Task: estimate the GGA-PBEsol result for MnFe2ZnN [P4/mmm].
Answer: near-Fermi-level density of states (DOS, window half-width ≈ 0.4 eV) 0.878 states/eV per atom, spin polarization P close to the Fermi level -13.97 % and maximum local spin moment 1.328 Bohr magnetons

Task: estimate the r2SCAN+D3(BJ) result for a silver-for-palladium substitution (AgPd) in orthorhombic Sc5Pd4Si6 [Immm] (8.33% Ag doping).
Answer: near-Fermi-level density of states (DOS, window half-width ≈ 0.4 eV) 0.288 states/eV per atom

Task: estimate the optPBE-vdW result for a neutral nickel vacancy (VNi) in tetragonal TaRh2Ni [P4/mmm] (32-atom supercell).
Answer: near-Fermi-level density of states (DOS, window half-width ≈ 0.4 eV) 0.717 states/eV per atom

Task: estimate the HISS result for tetragonal Ti2MoAl [P4/mmm].
Answer: near-Fermi-level density of states (DOS, window half-width ≈ 0.4 eV) 0.442 states/eV per atom

Task: estimate the r2SCAN+SOC result for a lead-for-indium substitution (PbIn) (site 3 of 3) in tetragonal Au2In3Sb [P-4m2] (16.7% Pb doping).
Answer: near-Fermi-level density of states (DOS, window half-width ≈ 0.4 eV) 0.348 states/eV per atom

Q: What does SOGGA give for an indium-for-germanium substitution (In_{Ge}) in tetragonal ordered TaVGe0.5Si0.5 [P4mm] (substituted fraction x = 1/4)?
A: The near-Fermi-level density of states (DOS, window half-width ≈ 0.4 eV) is 0.546 states/eV per atom.

Task: estimate the GGA-PBEsol result for a neutral silver vacancy (VAg) (next to 9 Ag and 3 In) in trigonal Au3Ag5In4 [P3m1] (48-atom supercell).
Answer: near-Fermi-level density of states (DOS, window half-width ≈ 0.4 eV) 0.295 states/eV per atom

Task: estimate the WC result for tetragonal TiZr2Ga2 [P4/mbm].
Answer: near-Fermi-level density of states (DOS, window half-width ≈ 0.4 eV) 0.994 states/eV per atom, spin polarization P close to the Fermi level 0.22 % and maximum local spin moment 0.803 Bohr magnetons